Computed values

PBEsol run on interstitial H in a stack of amorphous ZrO2 between TiN(001) electrodes with 5.2 more O per nm², 2.0 Å from the electrode's outer plane at interface 1, 8.6×10¹³ per cm² (remark: one site in one model; its own relaxation would lower it; not checked against measurements) finished: formation energy with E_F at the electrode Fermi level, relative to H2 molecules = -0.29 eV
RPBE//rev-vdW-DF2 run on F-transfer step from adsorbed Mo(C2H5)F3 to the Mo(110) surface, Mo(C2H5)F3* → Mo(C2H5)F2* + F* (remark: this method puts whole depositions too far uphill) finished: ΔE of reaction with adsorbates at infinite separation = -0.17 eV
transition-state theory on ωB97M(2)//PBE0-D3(BJ) with Lindemann falloff run on the gas-phase reaction CH3C(CH2)OH → CH2CCH2 + H2O (remark: the same calculation in ωB97M-V missed its lab check on main-group rates) finished: log10 k(T, p) in s⁻¹ for T = 300 °C, p = 100 Pa, bath gas N2 = -17.0
r2SCAN run on Si (Fd-3m), in shear on (001) along [100], other stresses relaxed finished: true shear stress at a shear strain of 21% = 13.9 GPa
r2SCAN run on low-density non-crystalline InGaZnO4 (mass density 5.24 g/cm³), Zn atom (bonded to 4 O; 3.59 Å from the defect) at interstitial H (charge -1; as a hydroxyl; nearest metals Ga at 2.4 Å, Zn at 2.5 Å, Ga at 3.1 Å, Ga at 3.6 Å and Zn at 3.6 Å) (remark: not checked against measurements; a learned potential made the glass; it may ionize in a larger cell; metals trap two of the electrons, and in HSE06 such forms are almost never as stable as charge +1; includes a lasting rearrangement of the glass; without the cell's charged background, about 0.2 eV higher per unit of positive charge; with the core hole its sign may differ) finished: Zn 1s BE shift (initial state only) vs. mean Zn BE of the defect-free film = -0.69 eV, initial-state Zn 1s core-level binding energy shift relative to the same atom in the defect-free structure = -0.61 eV
ωB97M-V without VV10//ωB97X-D3(BJ) run on gaseous Fe(CO)3(CNMe), name: tricarbonyl(methyl isocyanide)iron (remark: a ground state's spin is unsure) finished: μ_tot = 7.73 D
r2SCAN run on antipolar orthorhombic Pbca HfO2 with a nickel cation fraction of 3.12% and a compensating oxygen-vacancy concentration of 1.56% of O sites, fully relaxed, single Hf31NiO63 SQS (remark: not checked against measurements) finished: relative energy (polar Pca2_1 phase = 0) = -7.9 meV per formula unit
PBE0-D3(BJ)//ωB97X-D3(BJ) run on reaction Ir(CO)(PF3)(g) + e⁻ → Ir(CO)(g) + PF3⁻(g) (remark: not checked against measurements) finished: reaction threshold energy from thermochemistry at 0 K = 2.12 eV
HSE06 run on monoclinic HfO2, La_Hf defect, charge 0, spin 1/2, about C1 symmetry, nucleus: La with 7 O at 2.24 to 2.44 Å, part of the defect, 2.36 Å from the atom with the most spin (remark: the isotropic part lacks core polarization) finished: ¹³⁹La isotropic hyperfine coupling constant = 129 MHz, axial component T of the ¹³⁹La A-tensor (A∥ = a_iso + 2T) = 40.8 MHz
PBEsol run on tetragonal P42/nmc Hf0.5Zr0.5O2 with Sc substituting 6.25% of the cation sites and charge-compensating vacancies on 1.56% of the O sites, on a (111) polar-phase template at +1% epitaxial strain, in its own energetically favored orientation, one Hf15Zr15Sc2O63 quasirandom configuration (remark: not checked against measurements; the tetragonal cell is distorted, and is tetragonal only on average) finished: mean electronic dielectric constant = 5.29
CCSD(T)//PBE0-D3(BJ) run on the gas-phase reaction IrI2 → IrI + I (remark: not checked against measurements; spin-orbit coupling is treated only roughly) finished: bond dissociation energy at 298 K (as an enthalpy) = 277.1 kJ/mol
r2SCAN+rVV10 run on rock-salt Al0.75Sc0.25N doped with 2.08 at.% In (cation basis), fully relaxed, single Al35Sc12InN48 SQS finished: Al effective coordination number = 5.9, mean bond distance of Al to its bonded neighbours = 2.059 Å, Sc effective coordination number = 5.9, mean bond distance of Sc to its bonded neighbours = 2.156 Å, In effective coordination number = 5.9, mean bond distance of In to its bonded neighbours = 2.183 Å
harmonic transition-state theory on optB88-vdW//rev-vdW-DF2 run on the reaction CH3CH(CH3)OH* → CH3CH(CH3)O* + H* on Ru(0001) precovered with 1.9 (EtCp) per nm², 1.59 nm² cell (remark: the same calculation in rev-vdW-DF2 missed its lab check on clean surfaces' barriers; any barrier to entering the layer is left out; may be too fast, as any rise to the separated fragments isn't counted) finished: decadic logarithm of the reactive sticking coefficient at 300 °C in the absence of blocking by the layer = 0.0
r2SCAN run on beta-ZrSi (Cmcm), after r2SCAN structural relaxation, unit cell with c < a < b finished: average Fermi velocity = 6.39 ×10⁵ m/s
r2SCAN run on Rh (Fm-3m), under a constant hydrostatic tension of 2 GPa, in tension along [111], other stresses relaxed, stress and strain counted from the hydrostatic state (remark: run without spin, though a magnetic state lies lower at the highest stress; past the first instability in r2SCAN) finished: volumetric strain at a tensile strain of 10% = 6.5 %, volumetric strain at a tensile strain of 12.5% = 8.2 %, volumetric strain at a tensile strain of 15% = 9.9 %, volumetric strain at a tensile strain of 17.5% = 11.7 %, volumetric strain at a tensile strain of 20% = 13.5 %, volumetric strain at a tensile strain of 22.5% = 15.3 %
HSE06 run on an N vacancy near the interface of Si3N4 on the polar faces of GaN, 5.3 Å into the amorphous Si3N4 from interface 2, the N face, (000-1), of GaN against Si3N4, at a site bonded to 3 Si (remark: one site in one model; includes a wider rearrangement of the stack; the defect moves or rebonds away from this site; this method missed its lab check; includes rebonding) finished: optical (vertical) defect level for charge 0 → +1, referenced to the valence band edge of GaN = 0.98 eV, Franck-Condon relaxation energy in charge state +1 after the vertical transition from 0 = 1.16 eV, mass-weighted distortion ΔQ (+1/0) = 17.0 amu^½ Å